Ta6Mo in R-3, (10-11) face, t_film = 8.2 Å; r2SCAN; work function Φ 3.90 eV
Ni5In in Cmmm, (100) surface, 5.5 Å film; HSE06 (remark: doubtful); work function Φ 4.32 eV
Ca2PtAu in P4/mmm, (110) face, t_film = 7.4 Å; HSE06; work function Φ 3.13 eV
Ta4Mo in R-3m, (10-11) surface, 11.5 Å film; PBEsol; work function Φ 3.74 eV
Hf8Al in I4/mmm, (001) face, t_film = 4.3 Å; PBEsol; work function Φ 3.87 eV
Sc3PdAl3Si2 in P-62m, (10-10) face, t_film = 11.4 Å; WC; work function Φ 2.95 eV
TiCuAl2 in R-3m, (11-20) surface, 4.2 Å film; PBEsol; work function Φ 4.06 eV
Li2ZnSi in P63/mmc, (0001) surface, 16.3 Å film; MS-PBEl (remark: doubtful); work function Φ 2.08 eV